{"formula": "TiZn2Sn", "sg": "P4/mmm", "case": "119Sn Mössbauer spectrum", "xc": "DFT-r2SCAN", "Sn isomer shift δ (vs. CaSnO3 or SnO2) [mm/s]": 1.71, "Mössbauer quadrupole splitting of tin [mm/s]": -1.38, "principal EFG component V_zz at the Sn site [×10²¹ V/m²]": 16.6, "Sn quadrupolar asymmetry parameter η_Q": 0.00}
{"formula": "Al2Pd5Y2Zr", "sg": "P4/mbm", "xc": "DFT-r2SCAN", "average QTAIM atomic volume of Y [Å³]": 15.4, "average QTAIM atomic volume of Zr [Å³]": 14.2, "average QTAIM atomic volume of Pd [Å³]": 24.3, "average QTAIM atomic volume of Al [Å³]": 8.5}
{"formula": "BiTi4Zn", "sg": "Cmmm", "xc": "DFT-r2SCAN", "volume [A^3/atom]": 17.9}
{"formula": "Au2Ga2Mg2Sr", "sg": "R-3m", "xc": "DFT-r2SCAN", "volume-normalized absorption cross section of a small nanosphere in water (400–700 nm) [μm²/μm³]": 25, "volume-normalized absorption cross section of a small nanosphere in water (700–1350 nm) [μm²/μm³]": 7.1}